Calculations on the (100) facet of monoclinic ZrTi4N (C2/c) with r2SCAN yield a ΔE_H* (r2SCAN) of -1.29 eV, a ΔE_ads(OH) at the r²SCAN level of -2.82 eV and an E_ads(H) − E_ads(OH) (r²SCAN) of 1.53 eV.

With r2SCAN, we obtain for the (11-20) facet of hexagonal Nb3S4 (P63/m) (slab: large) a ΔE_H* (r2SCAN) of -0.68 eV.

Calculations on the (111) facet of monoclinic Ag2Zn3 (C2/m) with r2SCAN yield a ΔE_H* (r2SCAN) of 0.076 eV, a ΔE_ads(CO) at the r²SCAN level of -0.23 eV and an E_ads(H) − E_ads(CO) (r²SCAN) of 0.30 eV.

Calculations on the (001) surface of Mn4Ni15Sb (P4/mmm) with r2SCAN yield a ΔE_H* (r2SCAN) of -0.425 eV, a ΔE_ads(CO) at the r²SCAN level of -1.40 eV and an E_ads(H) − E_ads(CO) (r²SCAN) of 0.98 eV.

With r2SCAN, we obtain for tetragonal Ta5W3 (P4/mmm) a ΔE_H* (r2SCAN) of -1.063 eV.

With r2SCAN, we obtain for the (210) facet of orthorhombic Pd2Tl (Pnma) a ΔE_H* (r2SCAN) of -0.57 eV, a ΔE_S* (r2SCAN) of -1.178 eV and a hydrogen adsorption energy minus sulfur adsorption energy with the r2SCAN meta-GGA functional of 0.61 eV.

Calculations on the (001) facet of orthorhombic Cu2NiO3 (Pmmn) with r2SCAN yield a ΔE_H* (r2SCAN) of -0.222 eV.

With r2SCAN, we obtain for the (111) facet of cubic Pd6Hg2B (Fm-3m) a ΔE_H* (r2SCAN) of -0.68 eV, a ΔE_O* (r2SCAN) of 1.64 eV and a hydrogen adsorption energy minus oxygen adsorption energy with the r2SCAN meta-GGA functional of -2.32 eV.